Calculated properties

At the HSE06+D3 level, C5H5ClIN [P2_1/m] (-2.25% uniaxial strain parallel to [001]) shows a calculated smallest direct gap of 3.111 eV and a hole mass (harmonic mean over directions) of 3.183 m_e.
According to HSE, Au2GaPb2 [Cmc2_1] (-0.75% uniaxial strain parallel to [100]) has a calculated band gap of 0.00 eV.
At the GGA-PBEsol level, Ba3Sn2GeF18 [R32] shows an energy of formation of -3.07 eV per atom.
At the vdW-DF3-opt1 level, Pd4Ag [R-3m] (+2% uniaxial strain along [11-20]) (remark: doubtful: the average over energy may be far from the value at the Fermi level itself, and can even change the other way) shows a density of states within about 0.2 eV of the Fermi level of 1.692 states/eV per atom.
According to MACE-MPA-0 (machine-learned potential), Lu2RhCuGe4 [Amm2] (-1% uniaxial strain parallel to [010]) has an energy relative to the unstrained cell of 0.119 meV/atom and a uniaxial stress, positive in tension of -0.221 GPa.
According to GGA-PBEsol, Pd6Se [R-3m] (lattice parameters set to Pd6Te values) has a density of states within about 0.2 eV of the Fermi level of 0.809 states/eV per atom.
At the r²SCAN level, SrCd5P4 [P-3m1] shows an energy of formation of -0.38 eV per atom.
At the r²SCAN level, Nb3Si2 [P4/mbm] (-3% biaxial strain in the (110) plane) shows a density of states within about 0.2 eV of the Fermi level of 0.647 states/eV per atom, an energy relative to the unstrained cell of 38.17 meV/atom and a mean in-plane stress, positive in tension of -12.99 GPa.
According to HSE, YPo [P63/mmc] (remark: without LO-TO splitting) has a top optical phonon of 152 cm⁻¹.
According to GGA-PBEsol, CsErCdTe3 [Cmcm] (+1.5% uniaxial strain parallel to [001]) has a density of states within about 0.4 eV of the Fermi level of 0.866 states/eV per atom, a spin polarisation near the Fermi level of -73.66 %, a largest spin moment on one atom of 2.619 μB, an energy relative to the unstrained cell of 1.196 meV/atom and a uniaxial stress, positive in tension of 0.677 GPa.
At the SevenNet-l3i5 (machine-learned potential) level, BaMg2LaFe [P4/mmm] (remark: without LO-TO splitting) shows a top optical phonon of 249 cm⁻¹.
At the r²SCAN level, TaP [I4_1md] (ε_biax = -1.5% in the (100) plane) (remark: doubtful: two programs disagree under PBEsol) shows an extinction coefficient at 589 nm of 2.261.
According to SG4, Mg2SnTe4 [I-42m] has a bulk modulus of 19 GPa.
At the SG4 level, Sr3CaHg4O8 [Pm] shows a calculated band gap of 0.47 eV.
According to MS2, Pb3ZnSeTe3 [P3m1] has a mean electron mass of 0.38 electron masses.
According to SCAN, ordered Sn0.5Ge0.5Se [C2] (remark: doubtful: it includes the strain energy of another functional's geometry) has an energy relative to the C2/m order of -6.618 meV/atom.